near-interface V_Si in a SiO₂/Si₀.₇₅Ge₀.₂₅(110) stack (Si₀.₇₅Ge₀.₂₅ strained to Si) (2.6 Å into the Si0.75Ge0.25 from interface 2, at a site bonded to 2 Ge + 2 Si) was studied in TASK (remark: one site in one model; includes a wider rearrangement of the stack; the same calculation in HSE06 missed its lab check), where its transition level above valence band of Si0.75Ge0.25 (0/-1) equals 0.20 eV. Within HISS, Cu on Si's site near the interface of pseudomorphic Si0.75Ge0.25 on Si(001) (2.0 Å into the Si0.75Ge0.25 from interface 1, at a site bonded to 4 Si) (remark: one site in one model) is found to have a transition level above valence band of Si0.75Ge0.25 (0/-1) of 0.35 eV and a transition level above valence band of Si0.75Ge0.25 (-1/-2) of 0.86 eV.